DFT results

Calculations on zirconium cobalt carbide (ZrCoC) (No. 189) with r²SCAN yield an ωp of 1.94 eV, an RMS Fermi velocity of 2.72 ×10⁵ m/s, a λ × ρ0 of 38.5 ×10⁻¹⁶ Ω m², a smallest principal plasma frequency of 1.78 eV, a maximum plasma energy ħω_p of 2.23 eV and a ρ0λ along the best axis of 31.6 ×10⁻¹⁶ Ω m². Calculations on sodium cobalt sulfide (Na2CoS2) (No. 72) with r²SCAN yield a c-axis hole mass mh,c of 1.1 m_e and a hole mass along the a-axis of 2.3 m_e. With r2SCAN+rVV10, we obtain for lead mercury oxide (PbHgO) (No. 129) an optical absorption per unit volume of a small spherical particle in water between 400 and 700 nm of 4.3 μm²/μm³ and an optical absorption per unit volume of a small spherical particle in water between 700 and 1350 nm of 0.05 μm²/μm³. With r2SCAN+rVV10, we obtain for strontium rhodium germanide (SrRhGe) (No. 129) an unscreened free-carrier plasma energy ħω_p of 3.44 eV, a lowest of the three principal unscreened plasma energies of 3.18 eV, a lowest plasmon energy ħω_pl of 10.24 eV, a quasi-static Q_LSPR (−ε1/ε2) at 633 nm of 0.28, a solar absorptance of an opaque sample of 51 % and a daylight transmittance of a 10 nm film of 42 %. Calculations on intermetallic TiFeRhAl (No. 216) with r²SCAN yield a ΔHf of -0.73 eV/atom. Calculations on Ba2TiO3F (No. 129) with r2SCAN+U yield an average Bader charge of Ba of 1.55 e, an average Bader charge of Ti of 2.00 e, an average Bader charge of O of -1.41 e and an average Bader charge of F of -0.88 e. Calculations on BiIrS (P213) with r²SCAN yield a C11 of 273 GPa, a C12 of 69.4 GPa and a C44 of 70.8 GPa. Calculations on Ca3Cu2Ge4 (C2/m) with r²SCAN yield a ΔHf of -0.57 eV/atom. With r²SCAN, we obtain for SrMg10Zn2 (Fmmm) a real part of the dielectric function at 633 nm of -25 and an imaginary permittivity ε″ at 633 nm of 17. With r²SCAN, we obtain for K3Bi2(AsO4)3 (No. 15) an energy offset between the first and second valence bands of 0.00 eV. With r²SCAN, we obtain for calcium silver antimonide (CaAgSb) (No. 189) a solar absorptance of an opaque sample of 56 %, a daylight transmittance of a 10 nm film of 21 %, a hyperbolic bandwidth of 0.00 eV and an absorptive part ε2 of the interband dielectric function averaged from 800 to 2500 nm of 2.3. Calculations on scandium iridium arsenide (Sc6IrAs2) (No. 189) with r²SCAN yield a C11 of 144 GPa, a C12 of 75.0 GPa, a C13 of 65.0 GPa, a C33 of 134 GPa and a C44 of 62.1 GPa. With r²SCAN, we obtain for intermetallic Hf2Bi (No. 12) a C44 of 71.1 GPa, a C55 of 52.8 GPa, a C66 of 70.7 GPa, a C15 of -4.8 GPa, a C25 of -6.0 GPa and a C35 of 26.4 GPa. With r2SCAN+rVV10, we obtain for lithium thallium cerium sulfide (LiTl3Ce2S6) (No. 12) a Ce–S nearest-neighbor distance of 2.71 Å, a Li–S nearest-neighbor distance of 2.76 Å and a Tl–S nearest-neighbor distance of 3.16 Å. Calculations on C24H42As2Cl2Pd (No. 2) with HSE yield a calculated direct band gap of 3.55 eV and a calculated energy gap including spin-orbit interaction of 3.51 eV. With r²SCAN, we obtain for intermetallic Cr3Ga4 (No. 12) a ΔHf of -0.07 eV/atom. Calculations on Cs2WBrF6 (No. 12) with r2SCAN+U yield a local magnetic moment on W of 0.44 μ_B. Calculations on intermetallic ZrTiCo (No. 11) with r²SCAN yield a ΔHf of -0.12 eV/atom. Calculations on ordered Ta0.8Nb0.2 (No. 87) with r²SCAN yield a ΔHf of 0.00 eV/atom. Calculations on C26H32Cd2N6O12 (No. 2) with r2SCAN+rVV10 shifted to the HSE06 gap yield a direct optical absorption onset E_onset at 1 μm⁻¹ of 4.68 eV, a calculated absorption onset relative to the band gap of 0.03 eV, a direct optical absorption onset E_onset at 10 μm⁻¹ of 4.72 eV, an absorption coefficient at 589 nm from direct transitions of 0.00 per μm and an ideal PCE at 0.5 μm absorber thickness (direct transitions only) of 0.0 %. With r²SCAN, we obtain for K3RuO3 (Cmcm) an effective mass of electrons of 26.00 m_e. With r2SCAN shifted to the HSE06 gap, we obtain for RbLa(NH2)4 (No. 15) a direct optical absorption onset E_onset at 1 μm⁻¹ of 4.23 eV, a calculated absorption onset relative to the band gap of 0.38 eV, a direct optical absorption onset E_onset at 10 μm⁻¹ of 5.52 eV, an absorption coefficient at 589 nm from direct transitions of 0.00 per μm and an ideal PCE at 0.5 μm absorber thickness (direct transitions only) of 0.0 %. Calculations on intermetallic Ti2Rh3Sn (No. 164) with r²SCAN yield a position of the reflectivity dip of 540 nm and a reflectivity at the dip of 45 %. Calculations on barium copper chromium sulfide (BaCuCrS3) (No. 63) with r²SCAN yield an energy above the hull (EAH) of 21 meV per atom, a cohesive energy of the solid of 4.36 eV/atom and a crystallographic density Dx of 4.82 g/cm^3. Calculations on intermetallic Y4Ru2CuZn (No. 166) with r²SCAN yield a position of the reflectivity dip of 390 nm and a reflectivity at the dip of 38 %. With r²SCAN, we obtain for Zr6AgAs2 (P-62m) a ΔHf of -0.64 eV/atom. Calculations on sodium zinc oxide (Na4ZnO3) (No. 9) with r2SCAN with spin–orbit coupling yield a magnitude of the valence-band spin splitting of 0.00 meV and a spin splitting ΔCB of 0.00 meV. With r2SCAN+rVV10, we obtain for lanthanum yttrium arsenide (La4YAs5) (No. 87) an average Bader charge of La of 1.67 e, an average Bader charge of Y of 1.84 e and an average Bader charge of As of -1.71 e. With r2SCAN+U, we obtain for Sr2Co2O5 (Ima2) an ωp of 1.46 eV, an RMS Fermi velocity of 1.69 ×10⁵ m/s, a λ × ρ0 of 71.2 ×10⁻¹⁶ Ω m², a smallest principal plasma frequency of 0.26 eV, a maximum plasma energy ħω_p of 1.82 eV and a ρ0λ along the best axis of 44.2 ×10⁻¹⁶ Ω m². Calculations on PtGa2Al8 (C2/m) with r²SCAN yield a product of resistivity and electron mean free path along the least favourable axis of 19.9 ×10⁻¹⁶ Ω m². Calculations on C32H34N4O10 (No. 2) with HSE yield a calculated direct band gap of 1.82 eV and a calculated energy gap including spin-orbit interaction of 1.78 eV. Calculations on manganese cobalt boride (MnCoB2) (No. 38) with r²SCAN yield an atomic volume of 8.2 Å^3/atom.